Computed values

1. C12H32Au2Cl8N2O6 in P-1: r²SCAN+rVV10 electron m* (∥ b) 0.83 m_0, effective electron mass at 4° to the ab-plane normal 32 m_0
2. InPt₂LaSi in #129: r²SCAN (remark: metallic, and in good metals electrons carry most of the heat) bulk/shear modulus ratio 3.68, P-wave velocity V_P 4.00 km s⁻¹, transverse speed of sound 1.78 km s⁻¹, average acoustic velocity 2.01 km s⁻¹, Debye temperature (Θ_D) 220 K, glass limit of κ_lat 0.57 W/(m K)